With PBEsol+SOC, we obtain for TmPt3 (Pm-3m) a net magnetic moment of 0.41 μB per atom. With r²SCAN, we obtain for the orthorhombic ordered MnP0.5As0.5(100) surface (Pmn21, no. 31) (t_film = 9.7 Å) a net magnetic moment of 1.17 μB per atom.